DFT results

Compound & Symmetry & System & Theory & Result \\
\hline
K4S2SeZn & P21/c & - & HSE06 & ΔE_f -1.13 eV atom⁻¹ \\
Ru3OsGa4Al4 & P4mm & - & r2SCAN & G 133 GPa; Young's modulus E 323 GPa \\
Ba3O12Sc2SrTa2 & P21/m & (1 1 0) facet & r2SCAN & E_surf 1.23 J/m² \\
TlBa6Zr6SbO21 & R-3 & - & r2SCAN & G 99 GPa; Young's modulus E 247 GPa \\